formula; case; theory; remark; apparent activation energy relative to the separated neutral dangling bond and gas-phase HCl [eV]
SiO₂/Si₀.₇₅Ge₀.₂₅(001) strained to Si; Si dangling bond (backed by two Si and one Ge, a model of the Pb1 centre) near the interface, 1.0 Å into the Si0.75Ge0.25 from interface 1, total charge 0, reaction: Si• + HCl → Si-Cl + H; r2SCAN+rVV10; "one path at one site in one model; a route with other bond changes is lower; not checked against measurements"; 1.30
Si dangling bond back-bonded to three O atoms near the interface of SiO₂ on the polar (0001) and (000-1) faces of 4H-SiC; 4.6 Å into the amorphous SiO2 from interface 1, the Si face, (0001), of 4H-SiC against SiO2, total charge 0, reaction: Si• + HCl → Si-Cl + H; LC-ωPBE; "one path at one site in one model; a higher saddle may be missing; not checked against measurements"; 0.69